First-principles data

1. TS2 for cleavage of the Si–O bond of the SiO2 model cluster Si(OSiH3)(OH)2-OSiH3 by H3PO4 in water, 6 further explicit waters, etchant at 1 mol/L, associative path; at this point: H transfer: B3LYP-D4/C-PCM Si-O distance (bond to the leaving group) 1.850 Å, magnitude of the imaginary frequency 347 cm-1
2. α-cristobalite SiO2(101) with 4.9 F per nm², etch step (*O)2SiF2 + CF3(g) → (*O)SiF2• + *OCF3 (CF3• breaking the Si-O back bond, from the O side; once the site has reacted with 1 HF), 1.63 nm² cell: r²SCAN+rVV10 (remark: this method missed its lab check on barriers; a lower path may exist; other bonds change too; semilocal DFT tends to lower or remove radicals' barriers) activation barrier (from the adsorbed state) 2.70 eV, transition-state energy (relative to the separated reactants) 2.46 eV, reverse barrier 2.62 eV, overall barrier (largest rise from any state to a later one) 2.70 eV
3. gaseous SeS2, name: selenium disulfide: binary-encounter-Bethe (BEB) theory on G0W0 levels//ωB97X-D3(BJ) (remark: not checked against measurements; spin-contaminated) total electron-impact ionization cross section at 70 eV 11.9 Å², total electron-impact ionization cross section at 100 eV 11.0 Å², total electron-impact ionization cross section at 200 eV 8.09 Å², total electron-impact ionization cross section at 500 eV 4.46 Å², total electron-impact ionization cross section at 1000 eV 2.63 Å²
4. amorphous phase of In-Ga-Zn-O with 10:1:1 cation stoichiometry, O atom (bonded to 2 In and 1 Ga; to 3 In and 1 Ga without the defect; 3.55 Å from the defect) at interstitial H (charge +1; as a hydroxyl; nearest metals Ga at 2.4 Å, In at 2.6 Å, In at 2.8 Å, In at 2.9 Å and Zn at 3.2 Å): LAK on r²SCAN geometries (remark: such values missed their lab check; a learned potential made the glass; includes a lasting rearrangement of the glass) quadrupole coupling C_Q of ¹⁷O 3.89 MHz
5. antipolar orthorhombic (Pbca) Hf0.5Zr0.5O2 with La on 3.12% of the cation sites and H on 1.56% of the anion sites, stress-free, one quasi-random Zr16Hf15LaO63H cell: DFT-r2SCAN (remark: not checked against measurements) calculated band gap (counting any defect levels) 4.43 eV
6. amorphous In-Ga oxide (In:Ga = 1:1), In atom (with a share of the trapped electrons; neighbours O at 2.14, 2.23 and 2.24 Å; nearest metal In at 2.93 Å; 2.0 Å from the defect) at an O vacancy with one H 3.7 Å away (charge -1; as H on metal; the missing O was bonded to 1 In and 2 Ga; the metals nearest to the vacant site are In at 1.5 Å, In at 2.0 Å, In at 2.4 Å, In at 3.3 Å and Ga at 3.3 Å): DFT-r2SCAN (remark: such values missed their lab check, which had only other elements; a learned potential made the glass; it may ionize in a larger cell; metals trap two of the electrons, and in HSE06 such forms are almost never as stable as charge +1) quadrupole coupling C_Q of ¹¹⁵In -257 MHz, field-gradient asymmetry η 0.24
7. gas-phase abstraction MoHCp(CO)3 + O → MoCp(CO)3 + OH: collision theory for hard spheres 5 Å across (remark: not checked against measurements; no saddle was found, and the real rate may be far lower; the pair may be trapped as a complex) log10 of an upper bound on the rate constant in cm³ molecule⁻¹ s⁻¹ (100 °C, high-pressure limit) -9.2, log10 of an upper bound on the rate constant in cm³ molecule⁻¹ s⁻¹ (200 °C, high-pressure limit) -9.2, log10 of an upper bound on the rate constant in cm³ molecule⁻¹ s⁻¹ (300 °C, high-pressure limit) -9.2, log10 of an upper bound on the rate constant in cm³ molecule⁻¹ s⁻¹ (400 °C, high-pressure limit) -9.1
8. bare hexagonal La2O3(0001) surface, Mo atom (bonded to 2 O and 2 Cl, and to O of the surface) of intact adsorbed MoO2Cl2, surface coverage 0.83 nm⁻²: PBEsol ΔSCF on r²SCAN+rVV10 geometries (remark: its lab check passed, but had no case like this; its calibration, in a metal, may not carry over; a little less sure, as it converged slowly; less sure for a transition metal in a compound) core-level Mo 3d5/2 binding energy (from the vacuum level of the adsorbate-free surface, calibrated to one measured line) 236.48 eV
9. moly disilicide (I4/mmm, tetragonal), iridium diffusion by exchange with a vacancy, Mo-site substitutional–vacancy pair, vacancy also on the Mo site: RPBE on r²SCAN geometries (remark: the same calculation in r2SCAN missed its lab check; may not be converged with the cell's size; an upper bound) activation energy of diffusion at a fixed vacancy concentration 5.41 eV
10. amorphous In-Ga-Zn oxide (In:Ga:Zn = 1:3:2), O atom (bonded to 2 Ga and 1 Zn; 2.61 Å from the defect) at interstitial H (charge -1; as H on metal; nearest metals Ga at 1.8 Å, In at 2.1 Å, Ga at 2.5 Å, Zn at 2.6 Å and Ga at 2.6 Å): DFT-r2SCAN (remark: such values missed their lab check; a learned potential made the glass; usually not the lowest form at this charge) quadrupole coupling C_Q of ¹⁷O 5.86 MHz, field-gradient asymmetry η 0.68
11. substitutional Nb at a site 1.8 Å below the Ir(100) surface: RPBE on rescaled rev-vdW-DF2 geometries (remark: the same calculation in rev-vdW-DF2 missed its lab check on pure metals; the real surface reconstructs, unlike this one) substitution energy (Nb taken from solid Nb, Ir returned to solid Ir) -2.23 eV, segregation energy (from the like site 3.8 Å deep, negative if this site is favored) -0.51 eV
12. elementary step H2(ads) + Cl(ads) → HCl(ads) + H(ads) on Al/Co-terminated CoAl(110) at a precoverage of 7.7 Cl nm⁻², in-plane cell area 0.91 nm²: optB88-vdW//rev-vdW-DF2 (remark: the same calculation in rev-vdW-DF2 missed its lab check on clean surfaces' barriers; it may split as it lands; DFT didn't follow the whole path) activation barrier from the separately adsorbed reactants 0.89 eV